Simulation summary

wurtzite GaN (space group P63mc), interstitial F by HSE -> closest fluorine–nitrogen distance, charge state +1 1.47 Å, closest fluorine–gallium distance, charge state -1 1.98 Å